First-principles data

Within HSE06@PBE, Cl4Hf2SSe (space group P4/mmm, No. 123) is found to have a calculated smallest direct gap of 2.003 eV.